First-principles data

an In vacancy near the interface of Al2O3 on In0.5Ga0.5As(110), 2.6 Å into the In0.5Ga0.5As from interface 2, the lower (110) face of In0.5Ga0.5As against Al2O3, at a site bonded to 4 As / TASK (remark: one site in one model; the defect moves or rebonds away from this site; includes a wider rearrangement of the stack; not converged with the cell's size; an unsure charge correction; the same calculation in HSE06 missed its lab check) / spacing of the (q/q−1) and (q+1/q) charge transition levels, U_eff = ε(q/q−1) − ε(q+1/q), at q = 0 -2.56 eV